Calculated properties

CsRhSe<sub>2</sub> (P-3m1), neutral rhodium interstitial (Rh<sub>i</sub>), cell size N<sub>atoms</sub> = 36 / HSE06 / theoretical largest energy gap near the Fermi level: 0.937 eV / theoretical highest occupied to lowest unoccupied eigenvalue gap: 0.937 eV / cell spin magnetic moment: 1 μ_B / maximum site-projected spin moment: 0.644 μ_B
Al<sub>2</sub>Si<sub>2</sub>P<sub>3</sub>Br<sub>3</sub> (P31m) / sX-LDA / theoretical direct gap E<sub>g</sub>,dir: 2.688 eV / hole eff. mass (directional harmonic avg.): 1.303 m_0
Re<sub>3</sub>SnS<sub>4</sub>Te<sub>4</sub> (R3m), phosphorus substituting for sulfur (PS) (next to 3 Re), on 1 of 16 sublattice sites / r2SCAN / D(E) averaged from about 0.4 eV below to about 0.4 eV above E<sub>F</sub>: 0.400 states/eV per atom
Sc4Ir2Si, (0001) film, about 15 Å thick (on the ordered crystal's own axes), with Ti for the outermost Sc / MS-B86bl / magnetic moment: 0.14 μ_B/atom
YGe<sub>3</sub>(1 0 0) (Cmcm), 4.0 Å slab / HSE06 (remark: doubtful) / work function: 4.10 eV
AgCuFe<sub>2</sub>O<sub>4</sub> (P-6m2) / r2SCAN / theoretical largest energy gap near the Fermi level: 0.523 eV / theoretical highest occupied to lowest unoccupied eigenvalue gap: 0.523 eV
Li<sub>3</sub>SrNb<sub>4</sub>O<sub>12</sub> (Im-3), neutral oxygen vacancy (VO), cell size N<sub>atoms</sub> = 40 / r2SCAN / D(E) averaged from about 0.4 eV below to about 0.4 eV above E<sub>F</sub>: 0.198 states/eV per atom
Ti<sub>3</sub>TaRu<sub>2</sub> (P4/mmm) / r2SCAN+SOC / D(E) averaged from about 0.4 eV below to about 0.4 eV above E<sub>F</sub>: 0.610 states/eV per atom
Ti<sub>2</sub>GaC MAX phase, selenium substituting for carbon (SeC), on 1 of 8 sublattice sites / vdW-DF3-opt2 / D(E) averaged from about 0.4 eV below to about 0.4 eV above E<sub>F</sub>: 0.439 states/eV per atom
AgAsO3 (C2/m), (110) surface, 12.2 Å film / TASK / theoretical energy band gap: 1.72 eV
LiMnF4 (P21/c), (010) surface, 7.0 Å film / SevenNet-l3i5 (machine-learned potential) / surface energy: 0.32 J/m²
AgIn<sub>5</sub>Sb(1 0 0) (I4mm), 8.2 Å slab / HSE12s (remark: doubtful: the cells may differ in a second way, such as a distortion that only some of them made, so their differences needn't come from the stated change) / work function: 4.09 eV
WSe<sub>6</sub>ICl<sub>6</sub> (P-1), neutral selenium vacancy (VSe) (site 3 of 3), cell size N<sub>atoms</sub> = 28 / rVV10 / D(E) averaged from about 0.4 eV below to about 0.4 eV above E<sub>F</sub>: 0.586 states/eV per atom
Cu<sub>2</sub>Ge (P4/nmm) / rMS-RPBEl / D(E) averaged from about 0.2 eV below to about 0.2 eV above E<sub>F</sub>: 0.338 states/eV per atom
InGa<sub>2</sub>AsSb<sub>2</sub>(0 1 0) (Cm), 8.6 Å slab / r2SCAN / mean distance to the closest neighbouring atom: 2.550 Å / vertical distance between the film's topmost and bottommost nuclei: 7.278 Å / separation of the closest pair of atoms: 2.422 Å
Y<sub>3</sub>PtPd<sub>2</sub>In<sub>3</sub> (P-62m) / GAM (remark: doubtful: it includes the strain energy of another functional's geometry) / enthalpy of formation: -0.62 eV/atom
Ni7In3 (C2/m) / BLYP / D(E) averaged from about 0.2 eV below to about 0.2 eV above E<sub>F</sub>: 0.720 states/eV per atom
WMo4S5Se5 (Cm), sheet, 1 layer / r2SCAN+D3(BJ) / theoretical direct gap E<sub>g</sub>,dir: 1.685 eV
Sc<sub>3</sub>Te<sub>2</sub>S<sub>2</sub> (C2/m) / r2SCAN / volume: 23.8 Å³/atom
YMoN<sub>3</sub> (C2/c) / MN15-L / median energy of optical excitations: 5.483 eV
MgRh4Ge6 (I-42m) / PET-OMAD-S (machine-learned potential) / bulk elastic modulus: 140 GPa
Sr<sub>2</sub>MgZn(1 1 0) (P4/mmm), 5.5 Å slab / PBEsol / surface energy: 0.52 J/m²
Si<sub>6</sub>Ge<sub>5</sub>Sn (P-4m2), neutral interstitial hydrogen (H<sub>i</sub>), cell size N<sub>atoms</sub> = 24 / r2SCAN / maximum displacement of a host atom from its unrelaxed position: 0.438 Å
SrMg<sub>11</sub>Ni (C2/m), neutral nickel vacancy (VNi), cell size N<sub>atoms</sub> = 52 / HSE12 / D(E) averaged from about 0.4 eV below to about 0.4 eV above E<sub>F</sub>: 0.425 states/eV per atom
NiZn<sub>2</sub>O<sub>4</sub> (Imma), neutral oxygen vacancy (VO) (next to 2 Ni and 2 Zn), cell size N<sub>atoms</sub> = 28 / PBEsol / D(E) averaged from about 0.4 eV below to about 0.4 eV above E<sub>F</sub>: 0.351 states/eV per atom / spin polarisation near the Fermi level: -5.39 % / cell spin magnetic moment: 2.508 μ_B / maximum site-projected spin moment: 0.608 μ_B
L12 ScGa<sub>3</sub> (Pm-3m), tin substituting for gallium (SnGa), on 1 of 24 sublattice sites / vdW-DF2 (remark: doubtful: it includes the strain energy of another functional's geometry) / substitution energy E<sub>sub</sub>: 0.53 eV
Ba<sub>4</sub>SbTe<sub>2</sub>Br (I4/mmm), neutral antimony vacancy (VSb), relative to the pure elements, supercell of 40 atoms / AM05 (remark: doubtful) / formation energy E<sub>f</sub>: 4.06 eV
ZrAuGa, film, in (11-20) orientation,, thickness ≈ 9 Å, Zn substituted for the outermost Au / r2SCAN / theoretical energy band gap: 0.00 eV
MgPb<sub>3</sub>Sn<sub>2</sub>Te<sub>6</sub> (P-1), antimony substituting for tellurium (SbTe) (next to 3 Pb and 3 Sn), on 1 of 18 sublattice sites / r2SCAN / lattice parameter along the a axis: 4.480 Å / b lattice parameter: 9.081 Å / unit cell dimension c: 10.07 Å / ⟨d<sub>NN</sub>⟩ (dopant site, 6-fold coordination): 3.109 Å / volumetric strain based on volume per atom: -0.828 %
HfNiAl<sub>5</sub> (P4/mmm) / r2SCAN / D(E) averaged from about 0.4 eV below to about 0.4 eV above E<sub>F</sub>: 0.347 states/eV per atom
Au3In5Sn (Imm2), (100) surface, 9.2 Å film / r2SCAN+SOC / work function: 4.37 eV
In2Al5P4Sb3 (Cm) / r2SCAN / lattice parameter along the a axis: 13.82 Å / b lattice parameter: 4.151 Å / unit cell dimension c: 12.46 Å